## amorphous InGaZnO4, O atom (bonded to 1 In, 1 Ga and 1 Zn; 2.93 Å from the defect) at an O vacancy holding two H (charge 0; as two H on metals; the missing O was bonded to 2 Ga and 1 Zn; nearest metals Ga at 1.7 Å, Ga at 1.9 Å, Zn at 2.0 Å, Zn at 3.8 Å and In at 3.9 Å)
HSE06 on r2SCAN geometries results
remark: such values missed their lab check; a learned potential made the glass
¹⁷O quadrupolar coupling constant C_Q: 5.42 MHz